Calculated properties

[DFT (r2SCAN)] Y4AgGa (space group P4/mmm, No. 123): ρ(300 K) = 138.4 μΩ cm
[DFT-PBEsol] CaYAgIn (space group F-43m, No. 216): ρ(300 K) = 32.3 μΩ cm
[DFT-PBEsol] Mg3AgCu2 (space group P-3m1, No. 164): ρ(300 K) = 4.3 μΩ cm
[DFT-PBEsol] Ba3Li2Zn (space group P4/mmm, No. 123): ρ(300 K) = 89.0 μΩ cm
[DFT-PBEsol] SrMgCu2Ge2 (space group P-3m1, No. 164), lattice parameters set to SrMgZn2Ge2 values: ρ(300 K) = 25.1 μΩ cm
[DFT (r2SCAN)] Ta3Pd (space group Pm-3n): ρ(300 K) = 95.5 μΩ cm
[DFT (r2SCAN)] ZnTiPt6 (space group P4/mmm, No. 123): ρ(300 K) = 19.8 μΩ cm
[DFT-PBEsol] ordered Ga0.25Al0.75 (space group C2/m, No. 12): ρ(300 K) = 4.0 μΩ cm